{"compound": "NaCmTiO4", "space_group": "P4/nmm", "method": "r2SCAN shifted to the HSE06 gap", "refractive index at long wavelengths": 2.04, "electronic permittivity": 4.16, "refractive index at 589 nm": 2.09, "birefringence at long wavelengths": 0.053, "birefringence at 589 nm": 0.050, "Abbe number": 32}
{"compound": "thallium(I) iodate (TlIO3)", "space_group": "No. 160", "method": "r2SCAN shifted to the HSE06 gap", "refractive index at long wavelengths": 2.10, "electronic permittivity": 4.42, "refractive index at 589 nm": 2.17, "birefringence at long wavelengths": 0.169, "birefringence at 589 nm": 0.192, "Abbe number": 21, "experiment": "TlIO3 (phase not stated): refractive index 2.04 (at 532 nm, in the basal plane, 298 K)"}
{"compound": "C10H12FNO3", "space_group": "P21", "method": "r2SCAN+rVV10 shifted to the HSE06 gap", "refractive index at long wavelengths": 1.67, "electronic permittivity": 2.77, "refractive index at 589 nm": 1.69, "birefringence at long wavelengths": 0.096, "birefringence at 589 nm": 0.109, "Abbe number": 33}
{"compound": "Cu2WSe4", "space_group": "P-42m", "method": "r2SCAN+rVV10 shifted to the HSE06 gap", "refractive index at long wavelengths": 2.76, "electronic permittivity": 7.60, "refractive index at 589 nm": 3.20, "birefringence at long wavelengths": 0.218, "birefringence at 589 nm": 0.281, "onset of direct absorption at 1 per μm [eV]": 2.25}
{"compound": "BaNbO2N", "space_group": "No. 99", "method": "r2SCAN shifted to the HSE06 gap", "refractive index at long wavelengths": 2.28, "electronic permittivity": 5.19, "refractive index at 589 nm": 2.35, "birefringence at long wavelengths": 0.233, "birefringence at 589 nm": 0.254, "Abbe number": 23}
{"compound": "RbCoFe2Br8", "space_group": "No. 1", "method": "r2SCAN+U+rVV10 shifted to the HSE06 gap", "refractive index at long wavelengths": 1.96, "electronic permittivity": 3.85, "refractive index at 589 nm": 2.09, "birefringence at long wavelengths": 0.035, "birefringence at 589 nm": 0.065, "onset of direct absorption at 1 per μm [eV]": 1.68}
{"compound": "LiAc2HS3", "space_group": "Immm", "method": "r2SCAN shifted to the HSE06 gap", "refractive index at long wavelengths": 2.42, "electronic permittivity": 5.86, "refractive index at 589 nm": 2.55, "birefringence at long wavelengths": 0.083, "birefringence at 589 nm": 0.098, "onset of direct absorption at 1 per μm [eV]": 2.98}
{"compound": "CH4LiO3P", "space_group": "No. 14", "method": "r2SCAN+rVV10 shifted to the HSE06 gap", "refractive index at long wavelengths": 1.52, "electronic permittivity": 2.32, "refractive index at 589 nm": 1.53, "birefringence at long wavelengths": 0.034, "birefringence at 589 nm": 0.034, "Abbe number": 77}